Calculated properties

| formula | space group | system | theory | result |
|---|---|---|---|---|
| Cd2Si2AsP3 | C2 | Cd vacancy (VCd) | r2SCAN with HSE06 band edges | transition level above valence band (-1/-2) 0.36 eV; transition level below conduction band (-1/-2) 1.54 eV |
| Ba2Cu2CoO2S2 | I4/mmm | (101) surface, ending in half a plane of O over Ba | r2SCAN meta-GGA | moment within spheres of topmost atoms (Co) 2.22 μB |